Computed values

SCAN+rVV10 gives a (0001)-oriented surface of intermetallic Nb<sub>3</sub>W in R-3m (3.7 Å film) a density of states N(E) averaged over approximately E<sub>F</sub> ± 0.2 eV of 1.047 states/eV per atom. hybrid DFT (HSE06) predicts that a (10-10)-oriented surface of scandium zirconium nitride ScZrN<sub>2</sub> in R-3m (9.2 Å film) has a density of states N(E) averaged over approximately E<sub>F</sub> ± 0.2 eV of 0.224 states/eV per atom. DFT (r2SCAN) gives a (100)-oriented surface of tantalum nickel germanide TaNiGe in Pnma (9.3 Å film) a density of states N(E) averaged over approximately E<sub>F</sub> ± 0.2 eV of 0.872 states/eV per atom. WC predicts that a (001)-oriented surface of intermetallic La<sub>5</sub>Pt<sub>2</sub> in C2/c (10.8 Å film) has a density of states N(E) averaged over approximately E<sub>F</sub> ± 0.2 eV of 1.273 states/eV per atom. rMS-RPBEl predicts that a (110)-oriented surface of ruthenium palladium silicide Ru<sub>4</sub>PdSi<sub>5</sub> in P4/mmm (8.3 Å film) has a density of states N(E) averaged over approximately E<sub>F</sub> ± 0.2 eV of 0.398 states/eV per atom. DFT (r2SCAN) predicts that a (010)-oriented surface of intermetallic V<sub>2</sub>FePt<sub>3</sub> in Cmmm (5.7 Å film) (remark: not the ground state) has a density of states N(E) averaged over approximately E<sub>F</sub> ± 0.2 eV of 0.894 states/eV per atom, a spin polarisation in the vicinity of the Fermi level of 9.23 % and a largest atomic spin magnetic moment of 2.971 μB. hybrid DFT (HSE06) predicts that Hf2Zr3C2N3 in I4/mmm has a density of states N(E) averaged over approximately E<sub>F</sub> ± 0.2 eV of 0.205 states/eV per atom. hybrid DFT (HSE06) predicts that the (100) surface of SrPd2ZnAl in I-4m2 (6.3 Å film) has a density of states N(E) averaged over approximately E<sub>F</sub> ± 0.2 eV of 0.450 states/eV per atom. DFT (r2SCAN) gives a (100)-oriented surface of strontium nickel germanide SrNiGe<sub>2</sub> in Cmmm (10.3 Å film) a density of states N(E) averaged over approximately E<sub>F</sub> ± 0.2 eV of 0.527 states/eV per atom. DFT (r2SCAN) predicts that a (110)-oriented surface of ordered Sr<sub>1.5</sub>Ca<sub>0.5</sub>Zn in P4/mmm (10.9 Å film) has a density of states N(E) averaged over approximately E<sub>F</sub> ± 0.2 eV of 0.933 states/eV per atom. N12 predicts that a (110) film of ScZrPtPd (about 9 Å thick, with Cu for the outermost Pd) has a density of states N(E) averaged over approximately E<sub>F</sub> ± 0.2 eV of 0.947 states/eV per atom. r2SCAN+D3(BJ) gives a sheet of Ga4S3Te3 in Cm (1 layer) a density of states N(E) averaged over approximately E<sub>F</sub> ± 0.2 eV of 0.144 states/eV per atom. r2SCAN+D3(BJ) predicts that the (11-20) surface of Ba2CaBiO6 in R-3 (12.3 Å film) has a density of states N(E) averaged over approximately E<sub>F</sub> ± 0.2 eV of 1.018 states/eV per atom. r2SCAN+SOC predicts that a (100)-oriented surface of intermetallic Sr<sub>8</sub>Ag in I4/mmm (20.5 Å film) has a density of states N(E) averaged over approximately E<sub>F</sub> ± 0.2 eV of 1.228 states/eV per atom. rev-vdW-DF2 gives the iron palladium phosphide FePdP in P4/nmm a density of states N(E) averaged over approximately E<sub>F</sub> ± 0.2 eV of 0.925 states/eV per atom. WC gives intermetallic LuPb<sub>2</sub> in I4/mmm a density of states N(E) averaged over approximately E<sub>F</sub> ± 0.2 eV of 0.912 states/eV per atom and a mean Fermi velocity ⟨v<sub>F</sub>⟩ of 6.104 10⁵ m/s. DFT (r2SCAN) gives the hafnium selenide Hf<sub>3</sub>Se in Cmcm a density of states N(E) averaged over approximately E<sub>F</sub> ± 0.2 eV of 0.574 states/eV per atom. DFT-PBEsol predicts that a (110)-oriented surface of L10 FeNi (3.5 Å film) has a density of states N(E) averaged over approximately E<sub>F</sub> ± 0.2 eV of 1.044 states/eV per atom, a spin polarisation in the vicinity of the Fermi level of -65.14 % and a largest atomic spin magnetic moment of 2.839 μB. MVS gives the (001) surface of LaIr4Ge6 in I-42m (13.4 Å film) a density of states N(E) averaged over approximately E<sub>F</sub> ± 0.2 eV of 0.469 states/eV per atom. DFT (r2SCAN) predicts that a (100)-oriented surface of intermetallic AuAg<sub>2</sub>In in I4/mmm (4.1 Å film) (remark: doubtful) has a density of states N(E) averaged over approximately E<sub>F</sub> ± 0.2 eV of 0.231 states/eV per atom. DFT-PBEsol predicts that a (110)-oriented surface of intermetallic La<sub>8</sub>Ag<sub>2</sub>Al in C2/m (9.8 Å film) has a density of states N(E) averaged over approximately E<sub>F</sub> ± 0.2 eV of 1.367 states/eV per atom. DFT-PBEsol predicts that intermetallic PtCu in I4<sub>1</sub>/amd has a density of states N(E) averaged over approximately E<sub>F</sub> ± 0.2 eV of 0.858 states/eV per atom and a mean Fermi velocity ⟨v<sub>F</sub>⟩ of 2.630 10⁵ m/s. r2SCAN+D3(BJ)-ATM+SOC gives a (110)-oriented surface of AgAu<sub>2</sub>InMg<sub>2</sub>Y<sub>3</sub> in Amm2 (7.7 Å film) a density of states N(E) averaged over approximately E<sub>F</sub> ± 0.2 eV of 0.699 states/eV per atom. DFT (LDA) gives a (100)-oriented surface of intermetallic SrRh<sub>2</sub>Al<sub>2</sub> in P4/nmm (6.5 Å film) a density of states N(E) averaged over approximately E<sub>F</sub> ± 0.2 eV of 0.491 states/eV per atom. HISS gives the (010) surface of FeCoSi in Pnma (7.4 Å film) a density of states N(E) averaged over approximately E<sub>F</sub> ± 0.2 eV of 0.146 states/eV per atom, a spin polarisation in the vicinity of the Fermi level of 40.16 % and a largest atomic spin magnetic moment of 3.252 μB. hybrid DFT (HSE06) predicts that a (100)-oriented surface of intermetallic Ba<sub>2</sub>SrAg in Pnma (12.7 Å film) has a density of states N(E) averaged over approximately E<sub>F</sub> ± 0.2 eV of 1.025 states/eV per atom. DFT-PBEsol predicts that a (001)-oriented surface of A15 Fe (5.0 Å film) has a density of states N(E) averaged over approximately E<sub>F</sub> ± 0.2 eV of 1.071 states/eV per atom, a spin polarisation in the vicinity of the Fermi level of -15.76 % and a largest atomic spin magnetic moment of 2.896 μB. DFT-PBEsol predicts that the (010) surface of HfZr2MoC4 in C2/m (6.4 Å film) has a density of states N(E) averaged over approximately E<sub>F</sub> ± 0.2 eV of 0.376 states/eV per atom. optB88-vdW predicts that Sb3Te2Se2 in C2/m has a density of states N(E) averaged over approximately E<sub>F</sub> ± 0.2 eV of 0.392 states/eV per atom. hybrid DFT (HSE06) predicts that CsCl-type CdDy has a density of states N(E) averaged over approximately E<sub>F</sub> ± 0.2 eV of 3.406 states/eV per atom, a spin polarisation in the vicinity of the Fermi level of -77.74 % and a largest atomic spin magnetic moment of 4.915 μB. hybrid DFT (HSE06) predicts that a (001) film of LaPtGa2 (about 9 Å thick (on the ordered crystal's own axes)) has a density of states N(E) averaged over approximately E<sub>F</sub> ± 0.2 eV of 0.760 states/eV per atom. HSE12 gives BaAg2 in P6/mmm a density of states N(E) averaged over approximately E<sub>F</sub> ± 0.2 eV of 0.329 states/eV per atom and a mean Fermi velocity ⟨v<sub>F</sub>⟩ of 7.057 10⁵ m/s.